Computed values

| compound | symmetry | theory | average Bader volume of La [Å³] | average Bader volume of Y [Å³] | average Bader volume of P [Å³] | average Bader volume of S [Å³] |
|---|---|---|---|---|---|---|
| YLaPS | R3m | r2SCAN meta-GGA | 22.2 | 15.5 | 30.7 | 28.9 |